DFT results

When Mg on Si's site next to N on O's site in alpha-quartz SiO2 in P3221 (charge -1, C1 symmetry, atom: the defect's N, with 1 Si and 1 Mg as neighbours) is calculated with r²SCAN, the Einstein wavenumber ν̃_E in the stiffest direction with the remaining atoms held fixed is 734 1/cm, the ν̃_E (intermediate-stiffness axis, all other atoms fixed) is 285 1/cm and the lowest principal Einstein frequency of the atom with the rest of the lattice held fixed is 250 1/cm.

When the reaction HF* + O* → OH* + F* on Cu(111) is calculated with harmonic transition-state theory on RPBE//rev-vdW-DF2, the log10(k_rev/s⁻¹) at 300 °C, per site at unit coverages is 9.6.

When the (11-20)-plane 180° domain wall of wz-AlN (armchair-type inversion domain boundary, (0001) biaxial strain +5%) is calculated with r²SCAN+rVV10 (remark: not checked against measurements), the γ_DW is 225.8 mJ/m², the activation energy per unit area for moving the entire domain wall one step is 171.4 mJ/m², the zero-barrier field for rigid domain-wall motion at 0 K is 17 MV/cm and the ΔP (across the wall) is 222.1 μC/cm².

When LiNi2Si in Fm-3m is calculated with TASK (remark: not checked against measurements), the ballistic conductance per unit area across the (001) plane is 1.15 ×10¹⁵ S/m², the ballistic conductance per unit area across the (110) plane is 1.20 ×10¹⁵ S/m², the ballistic conductance per unit area across the (111) plane is 1.24 ×10¹⁵ S/m² and the ⟨G/A⟩ in the ballistic limit, averaged over all plane normals is 1.20 ×10¹⁵ S/m².

When the Al adatom on Al/Rh-terminated CsCl-type RhAl(110) (ideal cut) is calculated with PBEsol + transition-state theory with r²SCAN vibrations (remark: the same calculation in r2SCAN missed its lab check on pure metals' adatoms), the log10 of the [001]-direction defect diffusion coefficient in cm²/s at 300 °C is -8.1, the log10 of the surface mass-transport diffusivity δD (cm³/s) at 100 °C along [001], stoichiometric crystal is -31.4, the log10 of the surface mass-transport diffusivity δD (cm³/s) at 300 °C along [001], stoichiometric crystal is -23.8 and the log10 of the surface mass-transport diffusivity δD (cm³/s) at 400 °C along [001], stoichiometric crystal is -21.7.

We ran r²SCAN+rVV10 on TiCl4 adsorbed on bare InAs(110) (coverage 0.64 per nm², intact) (remark: this method missed its lab check) and found that its adsorption energy E_ads (negative = exothermic) is -1.04 eV.

When the reaction Hf* + 4 CH3OH(g) → Hf vacancy holding 4 H + Hf(OCH3)4(g) at a top Hf atom (originally bonded to 6 O) on pristine monoclinic HfO2(-111) (A = 1.31 nm² per surface cell) is calculated with r²SCAN+rVV10 (remark: this method missed its lab check on which materials etch), the ΔE_rxn per atom removed (overall reaction) is -0.60 eV.

When the Mg–Mo pair (neutral atoms, isolated) (most stable electronic state found within the spin-unrestricted approach) is calculated with scalar-relativistic r²SCAN, the expectation value of S² at a separation of 1.8 Å is 6.27, the expectation value of S² at a separation of 2 Å is 6.37, the expectation value of S² at a separation of 2.2 Å is 12.02, the expectation value of S² at a separation of 2.4 Å is 12.02, the expectation value of S² at a separation of 2.6 Å is 12.03 and the expectation value of S² at a separation of 2.8 Å is 12.04.

We ran harmonic transition-state theory on rev-vdW-DF2 on CH3NH2* → CH2NH2* + H* on Ir(111) (remark: this method missed its lab check on barriers) and found that its log10(k_f/s⁻¹) at 200 °C is 4.4, its log10(k_f/s⁻¹) at 300 °C is 5.8, its log10(k_f/s⁻¹) at 400 °C is 6.8, its log10(k_rev/s⁻¹) at 300 °C, per site at unit coverages is 4.0 and its reactive sticking coefficient at 300 °C (log10) is 0.0.

We ran r²SCAN+rVV10 on one H2 molecule in a-SiOCN containing 11 at.% H (Si40O40N18C10H14 cell) (one cell's permeation bottleneck, transition state, inside a 11 Si/5 N/6 O ring, center 1.84 Å from the nearest original glass atom position, tightest contact 1.86 Å from H to H) (remark: the glass is a bond-switching model; one of the path's saddles is unconfirmed, so the barrier may be too low) and found that its net Bader charge on the molecule is 0.01 e, its intramolecular bond distance is 0.746 Å, its displacement of the most displaced atom of the amorphous host is 0.12 Å and its ΔE_strain of the amorphous host is 0.01 eV.

We ran dielectric-dependent range-separated hybrid r²SCAN on Mn substitutional at the S site of freestanding single-layer 2H-WS2 (remark: such values missed their lab check) and found that its (+1/0) CTL above the VBM is 0.55 eV, its donor ionization energy (+1/0) is 2.38 eV, its position of the +1/0 defect transition level relative to E_vac is -5.88 eV, its acceptor ionization energy (0/-1) is 2.51 eV, its (0/-1) CTL below the CBM is 0.42 eV and its position of the 0/-1 defect transition level relative to E_vac is -3.92 eV.

We ran r²SCAN on an O atom (bonded to 1 In, 1 Ga and 2 Zn; 2.94 Å from the defect) at an O vacancy (charge 0; the missing O was bonded to 2 In, 1 Ga and 1 Zn; nearest metals Zn at 1.5 Å, In at 1.9 Å, Ga at 2.5 Å, In at 2.6 Å and Zn at 3.1 Å) in a-InGaZnO (In:Ga:Zn = 2:1:2) (remark: such values missed their lab check; a learned potential made the glass) and found that its ¹⁷O quadrupole coupling C_Q (eQV_zz/h) is -1.46 MHz and its η_Q is 0.38.

When the gas-phase reaction SnH2F2 → SnH2F + F is calculated with a collision-limit estimate on CCSD(T)//PBE0-D3(BJ) (remark: not checked against measurements), the log10 of the upper-bound first-order rate constant (s⁻¹) in the high-pressure limit at 200 °C is -37.2, the log10 of the upper-bound first-order rate constant (s⁻¹) in the high-pressure limit at 300 °C is -27.7 and the log10 of the upper-bound first-order rate constant (s⁻¹) in the high-pressure limit at 400 °C is -21.0.

We ran r²SCAN+rVV10 on one Fe atom on free-standing monolayer 1H-MoS2 with a vacancy of one Mo and all its six S neighbours (remark: this method missed its lab check; the empty opening is metastable) and found that its E_sheet + E_free atom − E_sheet+atom at the most stable site is 5.79 eV, its adsorption energy at the most stable site relative to bulk Fe, negative if more stable than the bulk is -0.91 eV and its energy at the most stable site relative to an adatom on the pristine sheet is -3.72 eV.

When the coincidence interface of Ru(0001) with Ta-terminated WC-type TaN(0001) (matched at 16:13 surface cells, rotated by 13.9°, TaN strained by 2.2% and 2.2%) is calculated with GGA-PBEsol (remark: the same calculation in r2SCAN missed its lab check; an idealized interface), the interfacial adhesion energy is 5.81 J/m².

When silicon-site zinc in β-silicon nitride (charge -2, defect conc. 1E20 cm-3, w/o free-carrier scattering) is calculated with HSE06 (partly with r²SCAN force constants) + T-matrix and Boltzmann transport (remark: the same calculation in r2SCAN missed its lab check on dopants that give free carriers; the defect's scattering is probably a little low; this method makes the pure crystal's conductivity far too high), the average rate of phonon scattering by defects at 2 THz is 1.3 ns⁻¹, the average rate of phonon scattering by defects at 3 THz is 27 ns⁻¹, the average rate of phonon scattering by defects at 4 THz is 130 ns⁻¹, the average rate of phonon scattering by defects at 6 THz is 170 ns⁻¹, the average rate of phonon scattering by defects at 8 THz is 170 ns⁻¹ and the average rate of phonon scattering by defects at 12 THz is 140 ns⁻¹.